Computed values

Task: estimate the hybrid DFT (HSE06) result for neutral Se_Te (next to 1 Ga and 5 In) in GaIn2Te2Se in I4mm (vs. pure elements, 30 atoms/cell) (remark: doubtful: it includes the strain energy of another functional's geometry).
Answer: formation energy -0.3 eV

Task: estimate the PET-OMat-S (machine-learned potential) result for a neutral La-on-Y antisite in LaYPd5Ga2 in P4/mmm (36-atom cell, from the pure elements).
Answer: formation energy -0.1 eV

Q: What does hybrid DFT (HSE06) give for neutral v_Fe (next to 2 Fe, 2 Mn and 8 Ni) in Ni5PdFe4Mn2 in P2/m (vs. pure elements, 24 atoms/cell) (remark: doubtful: it includes the strain energy of another functional's geometry)?
A: The formation energy is 1.1 eV.

Task: estimate the r2SCAN+SOC result for a neutral Pd-on-Nb antisite in Nb2Pd9Bi in P4/mmm (24-atom cell, from the pure elements) (remark: doubtful: it includes the strain energy of another functional's geometry).
Answer: formation energy 0.5 eV

Task: estimate the r2SCAN+SOC result for a neutral Ga vacancy (site 2 of 3) in Y2RuIr3Ga4 in P-4m2 (30-atom cell, from the pure elements) (remark: doubtful: it includes the strain energy of another functional's geometry).
Answer: formation energy 1.4 eV

Q: What does DFT-PBEsol give for neutral v_S (site 1 of 2) in Zn4HgS2Te3 in R3m (vs. pure elements, 40 atoms/cell)?
A: The formation energy is 3.5 eV.

Q: What does DFT-PBEsol give for neutral v_Sn in SnPtLa in P31m (vs. pure elements, 27 atoms/cell)?
A: The formation energy is 2.2 eV.

Q: What does DFT (LDA) give for neutral v_F in BiHgCsF6 in P312 (vs. pure elements, 27 atoms/cell) (remark: doubtful: it includes the strain energy of another functional's geometry)?
A: The formation energy is 4.7 eV.

Task: estimate the PBEsol+D3 result for neutral v_As (site 2 of 2) in Al2Ga2As3Sb in Cmm2 (vs. pure elements, 32 atoms/cell) (remark: doubtful: it includes the strain energy of another functional's geometry).
Answer: formation energy 3.1 eV

Q: What does DFT (r2SCAN) give for neutral N_i in Al2Ag3Sr in Cmcm (vs. pure elements, 24 atoms/cell)?
A: The formation energy is -0.5 eV.

Task: estimate the DFT (LDA) result for neutral v_Si (site 4 of 4) in NiCo3Si8 in C2/m (vs. pure elements, 36 atoms/cell) (remark: doubtful: it includes the strain energy of another functional's geometry).
Answer: formation energy 2.4 eV

Q: What does DFT (r2SCAN) give for neutral v_O (site 2 of 4) in Ti3SiO8 in P2/m (vs. pure elements, 48 atoms/cell) (remark: doubtful)?
A: The formation energy is 5.2 eV.

Task: estimate the DFT-PBEsol result for neutral Hg_Te in Hg2Cd2S3Te in Pm (vs. pure elements, 32 atoms/cell).
Answer: formation energy 1.1 eV

Q: What does DFT (LDA) give for neutral v_Al (site 7 of 7) in Al7InP5As3 in Cm (vs. pure elements, 32 atoms/cell) (remark: doubtful: it includes the strain energy of another functional's geometry)?
A: The formation energy is 3.9 eV.

Task: estimate the r2SCAN+rVV10 result for neutral Pd_S in V2PdS2Se4 in C2/m (vs. pure elements, 27 atoms/cell).
Answer: formation energy 1.7 eV

Task: estimate the r2SCAN+D3(BJ) result for a neutral Mo-on-W antisite (next to 5 S and 1 Te) in WMoS3Te in Pm (24-atom cell, from the pure elements).
Answer: formation energy -0.3 eV

Q: What does DFT (r2SCAN) give for a neutral Pt vacancy (site 3 of 4) in YZr2Pt9 in P4/mmm (24-atom cell, from the pure elements)?
A: The formation energy is 2.3 eV.

Task: estimate the SevenNet-l3i5 (machine-learned potential) result for neutral v_Sn in SnAu2Ca5 in Fmmm (vs. pure elements, 32 atoms/cell).
Answer: formation energy 2.3 eV

Task: estimate the r2SCAN+SOC result for a neutral Ag vacancy in Ca4AuAg2 in R-3m (28-atom cell, from the pure elements) (remark: doubtful: it includes the strain energy of another functional's geometry).
Answer: formation energy 0.7 eV

Task: estimate the hybrid DFT (HSE06) result for neutral v_Ba (14-fold site) in Mg4SrBa3 in P4/mmm (vs. pure elements, 32 atoms/cell) (remark: doubtful: it includes the strain energy of another functional's geometry).
Answer: formation energy 1.6 eV

Task: estimate the r2SCAN+SOC result for neutral v_Cu (site 4 of 5) in InCu10La in Pmmm (vs. pure elements, 24 atoms/cell).
Answer: formation energy 0.5 eV

Task: estimate the DFT (r2SCAN) result for a neutral Si vacancy (site 1 of 7) in SiGe in P1 (28-atom cell, Ge-rich) (remark: doubtful: a label or description may not fit the structure that was computed).
Answer: formation energy 3.2 eV

Q: What does SevenNet-0+D3(BJ) (machine-learned potential) give for neutral v_S (site 2 of 3) in TiZr2S6 in P-3m1 (vs. pure elements, 36 atoms/cell)?
A: The formation energy is 2.8 eV.

Task: estimate the DFT (r2SCAN) result for neutral Cs_Au in AuCsTe in Pmma (vs. pure elements, 24 atoms/cell).
Answer: formation energy -0.4 eV